GGA-PBEsol gives CaSiN2 in P4/nmm an electron band mass of 0.46 m0.
HSE06 gives Au2GaTe3 in Cc a density of states N(E) averaged over approximately EF ± 0.4 eV of 0.327 states/eV per atom.
GGA-PBEsol predicts that VMn2GaO6 in R3 (+1.6% equibiaxial strain in (0001)) has a mean atomic volume of 10.1 Å3/atom.
PET-OMat-S (machine-learned potential) predicts that Cu2InSn in Pmc21 has a bulk elastic modulus of 73 GPa.